Task: estimate the r2SCAN+rVV10 result for AlB₂N₃ [C2/m, #12] (remark: doubtful).
Answer: mh* (harmonic average over directions) 1.025 m_0

Task: estimate the PBEsol result for MgCoSn [P4/nmm].
Answer: c13 57.65 GPa, c33 142.2 GPa, c44 10.21 GPa, largest local spin magnetic moment μ_spin 0.099 μB and Poisson's ratio (Voigt–Reuss–Hill average) 0.348